First-principles data

* Ni2AgCuIn2 (P3m1), -3% biaxial strain in the (11-20) plane: DFT (r2SCAN) lattice constant a 4.291 angstrom, cell length c 5.339 angstrom, mass density 9.825 g/cm^3, mean nearest-neighbour (NN) spacing 2.552 angstrom, distance from copper to the closest atom in its first coordination shell 2.512 angstrom, longest Cu bond length in the first coordination shell 3.201 angstrom
* In$_5$PSb$_4$ (R3m, no. 160), +3% biaxial strain in the (0001) plane, other dimensions held: DFT (r2SCAN) (remark: without LO-TO splitting) highest phonon wavenumber at q = 0 (without LO–TO splitting) 284 cm^-1
* nickel monosilicide (NiSi) (Pmmn, no. 59), +3.38% shear strain between [001] and [010]: WC density of states N(E) averaged over approximately E$_F$ ± 0.2 eV 0.281 states/eV per atom, ⟨v$_F$⟩ 5.755 10⁵ m/s
* WZnAl$_2$ (I$\bar{4}$m2, no. 119): DFT (r2SCAN) lattice constant a 3.703 angstrom, cell length c 8.457 angstrom, mass density 8.684 g/cm^3, mean nearest-neighbour (NN) spacing 2.618 angstrom, distance from zinc to the closest atom in its first coordination shell 2.618 angstrom, longest Zn bond length in the first coordination shell 2.810 angstrom
* potassium sodium niobate (KNaNb$_2$O$_6$) (Pm, no. 6), -2.25% biaxial strain in the (001) plane: DFT (LDA) theoretical E$_g$ 1.8 eV
* RbMoSeO$_6$ (P312, no. 149), +3% uniaxial strain along [11-20], other dimensions held: WC theoretical E$_g$ 0.0 eV
* MoNi2 (Fd-3m): WC theoretical E$_g$ 0.0 eV
* cadmium gallium telluride (CdGa$_2$Te$_4$) (R$\bar{3}$m, no. 166): DFT (LDA) density of states N(E) averaged over approximately E$_F$ ± 0.2 eV 0.249 states/eV per atom
* Ba$_2$MgIn$_3$ (Cm, no. 8): DFT (PBEsol) resistivity ρ at 300 K 74 micro-ohm cm
* Y$_2$Ag$_2$Te$_3$Se (Cm, no. 8): PET-MAD-S 1.6 (machine-learned potential) formation energy -1.2 eV/atom
* Pb2Cd2S3Se (R-3m): DFT (PBEsol) compression modulus 68 GPa
* Ga$_3$AlAs$_2$Sb$_2$ (R3m, no. 160), -2% uniaxial strain along [1-100]: DFT (PBEsol) lowest Γ-point phonon frequency excluding acoustic modes (imaginary reported as negative) 37.45 cm^-1
* Nb5Mo3 (P4/mmm), +1% biaxial strain in the (100) plane: r2SCAN+D3(BJ)-ATM average volume per atom 17 Å^3/atom
* MgPtPdSn (F$\bar{4}$3m, no. 216), on the lattice of MgPtPdAl: r2SCAN+SOC density of states N(E) averaged over approximately E$_F$ ± 0.2 eV 0.305 states/eV per atom, ⟨v$_F$⟩ 10.43 10⁵ m/s
* ScHfTi$_2$Sb$_2$ (I4mm, no. 107): hybrid DFT (HSE06) average volume per atom 20 Å^3/atom
* La2GaSi (Pmc21): hybrid DFT (HSE06) theoretical E$_g$ 0.0 eV